Simulation summary

At the DFT (r2SCAN) level, PtAu2Zn6 (space group Fmmm, No. 69) shows a Pt 5d orbital occupancy per atom of 9.4, a band center ε_5d − EF of occupied Pt states of -3.38 eV, an Au 5d orbital occupancy per atom of 9.8, a band center ε_5d − EF of occupied Au states of -5.31 eV, a Zn 3d orbital occupancy per atom of 10 and a band center ε_3d − EF of occupied Zn states of -7.78 eV. According to DFT (r2SCAN), Mn3Ni7Ge2 (space group I4/mmm, No. 139) has a Ge 4p orbital occupancy per atom of 3.3 and a band center ε_4p − EF of occupied Ge states of -4.80 eV. At the DFT (r2SCAN) level, MnAgZn6 (space group P4/mmm, No. 123) shows a Mn 3d orbital occupancy per atom of 5.9, a band center ε_3d − EF of occupied Mn states of -2.92 eV, an Ag 4d orbital occupancy per atom of 9.8, a band center ε_4d − EF of occupied Ag states of -5.81 eV, a Zn 3d orbital occupancy per atom of 10 and a band center ε_3d − EF of occupied Zn states of -7.93 eV. At the DFT (r2SCAN) level, Sc4ZnSnN2 (space group P-6m2, No. 187) shows a Sc 3d orbital occupancy per atom of 1.7, a band center ε_3d − EF of occupied Sc states of -2.46 eV, a Zn 3d orbital occupancy per atom of 10, a band center ε_3d − EF of occupied Zn states of -7.00 eV, a Sn 5s orbital occupancy per atom of 1.5 and a band center ε_5s − EF of occupied Sn states of -7.49 eV. According to DFT (r2SCAN), Ti2Pd3In2 (space group R-3m) has an In 5p orbital occupancy per atom of 2.3 and a band center ε_5p − EF of occupied In states of -3.28 eV. According to DFT (r2SCAN), La2Pd2Cu (space group C2/m, No. 12) has a Cu 3d orbital occupancy per atom of 9.7 and a band center ε_3d − EF of occupied Cu states of -3.03 eV. At the DFT (r2SCAN) level, HfFeGe2 (space group Pbam, No. 55) shows a Hf 5d orbital occupancy per atom of 3.2, a band center ε_5d − EF of occupied Hf states of -2.92 eV, a Fe 3d orbital occupancy per atom of 6.8, a band center ε_3d − EF of occupied Fe states of -2.64 eV, a Ge 4s orbital occupancy per atom of 1.4 and a band center ε_4s − EF of occupied Ge states of -9.22 eV. At the DFT (r2SCAN) level, SrMgGe2O6 (space group C2/c, No. 15) shows a Ge 4s orbital occupancy per atom of 0.5, a mean energy of the filled germanium 4s states measured from the valence band edge of -6.97 eV, a Ge 4p orbital occupancy per atom of 1.0, a mean energy of the filled germanium 4p states measured from the valence band edge of -3.80 eV, an O 2p orbital occupancy per atom of 5.2 and a mean energy of the filled oxygen 2p states measured from the valence band edge of -2.05 eV. According to DFT (r2SCAN), Mg3Ag4 (space group I4/mmm) has an Ag 4d orbital occupancy per atom of 9.9 and a band center ε_4d − EF of occupied Ag states of -5.25 eV. According to r2SCAN+rVV10, C16H15BrN2O2 (space group Cc, No. 9) has a C 2p orbital occupancy per atom of 2.7, a mean energy of the filled carbon 2p states measured from the valence band edge of -5.55 eV, a H 1s orbital occupancy per atom of 0.7, a mean energy of the filled hydrogen 1s states measured from the valence band edge of -5.90 eV, an O 2p orbital occupancy per atom of 4.6 and a mean energy of the filled oxygen 2p states measured from the valence band edge of -3.85 eV. At the DFT (r2SCAN) level, Fe4Al3Ge (space group P4/mmm, No. 123) shows a Fe 3d orbital occupancy per atom of 7.0, a band center ε_3d − EF of occupied Fe states of -2.27 eV, an Al 3p orbital occupancy per atom of 2.4, a band center ε_3p − EF of occupied Al states of -4.19 eV, a Ge 4s orbital occupancy per atom of 1.3 and a band center ε_4s − EF of occupied Ge states of -10.07 eV. At the DFT (r2SCAN) level, CaLaPd4Si4 (space group P4/mmm) shows a La 5d orbital occupancy per atom of 2.2, a band center ε_5d − EF of occupied La states of -2.60 eV, a La 4f orbital occupancy per atom of 0.2, a band center ε_4f − EF of occupied La states of -2.41 eV, a Pd 4d orbital occupancy per atom of 9.3 and a band center ε_4d − EF of occupied Pd states of -3.81 eV. At the DFT (r2SCAN) level, Ti3Ni4Bi4 (space group I-42m, No. 121) shows a Ti 3d orbital occupancy per atom of 2.9, a mean energy of the filled titanium 3d states measured from the valence band edge of -1.73 eV, a Ni 3d orbital occupancy per atom of 8.9, a mean energy of the filled nickel 3d states measured from the valence band edge of -2.08 eV, a Bi 6s orbital occupancy per atom of 1.7 and a mean energy of the filled bismuth 6s states measured from the valence band edge of -11.34 eV. According to DFT (r2SCAN), Li2PdPtH6 (space group R-3) has a Pd 4d orbital occupancy per atom of 9.4, a band center ε_4d − EF of occupied Pd states of -3.56 eV, a Pt 5d orbital occupancy per atom of 8.9, a band center ε_5d − EF of occupied Pt states of -4.83 eV, a H 1s orbital occupancy per atom of 1.2 and a band center ε_1s − EF of occupied H states of -6.29 eV. According to r2SCAN+rVV10, Y6Ge2AsSe3 (space group C2/m) has an Y 4d orbital occupancy per atom of 2.0, a Ge 4s orbital occupancy per atom of 1.3, a band center ε_4s − EF of occupied Ge states of -8.26 eV, a Ge 4p orbital occupancy per atom of 3.3, a band center ε_4p − EF of occupied Ge states of -1.77 eV and an As 4s orbital occupancy per atom of 1.5. According to r2SCAN+U, La2Cu2O5 (space group C2/m) has an O 2p orbital occupancy per atom of 4.9 and a mean energy of the filled oxygen 2p states measured from the valence band edge of -2.19 eV.